NiAg7 in No. 225, Cd substitutional on Ag (next to 12 Ag), 1-in-28 replacement / HISS / density of states within about 0.4 eV of the Fermi level: 0.237 states/eV per atom
BaPd2Ag4 in No. 139 / HSE12s / density of states within about 0.4 eV of the Fermi level: 0.234 states/eV per atom
YZn4In in No. 65 / LDA / density of states within about 0.4 eV of the Fermi level: 0.381 states/eV per atom
VCoNi in Imm2 / LDA / density of states within about 0.4 eV of the Fermi level: 1.342 states/eV per atom